Calculated properties

Task: estimate the PBEsol result for Li-site Sb in layered lithium niobite (on 1 of 8 sublattice sites).
Answer: substitution energy 7.86 eV

Q: What does MS1 give for Sc substituting for In in zinc-blende InP [F-43m] (1 in 16)?
A: The substitution energy is -1.57 eV.

Task: estimate the LDA result for Cr substituting for Re (next to 3 Re, 1 S, 3 Se and 2 Te) in Re2SSe2Te [P-1] (1 in 12) (remark: doubtful: it includes the strain energy of another functional's geometry).
Answer: substitution energy 0.15 eV

Q: What does r²SCAN+rVV10 give for Y-site Lu (12-fold site) in hexagonal TeY8 [P-62m] (on 1 of 24 sublattice sites)?
A: The substitution energy is 0.13 eV.

Q: What does AM05 give for Al-site Zn (next to 4 Rh and 4 Ru) in tetragonal Al4RhRu3 [P4/mmm] (on 1 of 16 sublattice sites) (remark: doubtful: it includes the strain energy of another functional's geometry)?
A: The substitution energy is 1.45 eV.

Task: estimate the HSE06 result for Te-site S (site 5 of 6) in triclinic CdMg3Te6Zn2 [P1] (on 1 of 24 sublattice sites).
Answer: substitution energy -0.70 eV

Task: estimate the HSE06 result for C-site Si in WC-type molybdenum monocarbide (on 1 of 18 sublattice sites).
Answer: substitution energy 2.89 eV

Task: estimate the r2SCAN result for Ti-site W (14-fold site) in orthorhombic Mn4NbTi3 [Pmmm] (on 1 of 12 sublattice sites).
Answer: substitution energy -0.21 eV